| Formula | Space group | System | Theory | Remark | Result |
|---|---|---|---|---|---|
| SrTi2HfO6 (strontium titanium hafnium oxide) | P4/mmm | - | r2SCAN | - | density of states within about 0.2 eV of the Fermi energy 0.468 states/eV per atom |
| LaAlS3 (lanthanum aluminum sulfide) | Pm-3m | - | SevenNet-l3i5 (machine-learned potential) | - | cell volume per atom 20.5 A^3/atom |
| Mg-Ni-Ga compound MgNi2Ga | Pm-3m | - | r2SCAN | - | cell volume per atom 12.8 A^3/atom |
| Rb2Li4UO6 (rubidium lithium uranium oxide) | P-3m1 | - | PBEsol | - | directionally averaged hole effective mass (harmonic mean) 1.751 mₑ |
| ordered Ge0.875Si0.125C | R3m | - | MS0 | doubtful: it includes the strain energy of another functional's geometry | formation energy per atom 0.82 eV/atom |
| MgZn3S2Se2 | Pmm2 | on the lattice of CdZn3S2Se2 | HSE06 | - | calculated direct gap E_g,dir 2.743 eV; modulus of rigidity (Hill average) 27.49 GPa; Hill Young's modulus E_H 71.10 GPa; Hill-averaged Poisson ratio 0.293; polycrystalline longitudinal sound velocity 4.831 km/s; polycrystalline transverse sound velocity 2.615 km/s |
| Pb7SnSe8 | Fm-3m | +0.5% biaxial strain in the (001) plane | HSE06 | - | calculated band gap 0.39 eV |
| HfZr3S6Se2 | P3m1 | - | r2SCAN | - | calculated direct gap E_g,dir 0.945 eV |